DFT results

| crystal | symmetry | case | method | remark | EA [eV] |
|---|---|---|---|---|---|
| TlSe-type In<sub>0.5</sub>Ga<sub>0.5</sub>Te | - | (100) surface, 4.1 Å thick film | r2SCAN meta-GGA | - | 4.50 |
| Sn<sub>2</sub>PtS<sub>4</sub>Se<sub>2</sub> | - | neutral Se-site vacancy (next to 1 Pt and 2 Sn) in a sheet, 27-atom simulation cell | r2SCAN meta-GGA | doubtful | 4.97 |
| Cu<sub>2</sub>CdSiS<sub>3</sub>Se | #8 | (010) surface, 3.9 Å thick film | DFT (PBEsol) | - | 4.05 |
| TiSn<sub>4</sub>Se<sub>10</sub> (titanium tin selenide) | #12 | ultrathin sheet, layer count 2 | r2SCAN+D3(BJ) | - | 5.70 |
| ZnInAsTe | #160 | (11-20) surface, 10.7 Å thick film | r2SCAN+rVV10 | - | 4.12 |
| InGa<sub>5</sub>Se<sub>5</sub>S | #8 | ultrathin sheet, layer count 2 | rVV10 | doubtful | 4.50 |
| barium chromate | #141 | (110) surface, 11.1 Å thick film | DFT (PBEsol) | - | 4.43 |
| BiSb<sub>3</sub>SeTe<sub>5</sub> | - | ultrathin sheet | DFT-LDA | doubtful | 4.55 |